First-principles data

We ran r2SCAN on Hf$_2$ZrGe$_2$C$_2$ (space group P$\bar{3}$m1) and found that its computed energy gap is 0.00 eV. We ran r2SCAN+rVV10 on BeTe (space group F$\bar{4}$3m) and found that its magnetization M is 0.00 μB/atom. When GdAs$_{23}$Te$_{12}$Se$_{24}$ (space group Cm) is calculated with r2SCAN+rVV10, the computed energy gap is 0.78 eV. We ran HSE06 on TlInP2 (space group R3m) and found that its computed energy gap is 0.26 eV.